Computed values

We ran LAK on r2SCAN geometries on an H atom (neighbours Zn at 1.73 Å (which has 4 O), Zn at 1.76 Å (3 O); nearest O at 2.38 and 2.59 Å) at interstitial H (charge 0; as H on metal; nearest metals Zn at 1.7 Å, Zn at 1.8 Å, Ga at 2.6 Å, Ga at 3.3 Å and Zn at 3.3 Å) in amorphous InGaZnO4 of low density (5.53 g/cm³) (remark: a learned potential made the glass; this form is never the stable one in HSE06) and found that its local s spin magnetization inside the PAW sphere is 0.154 electrons.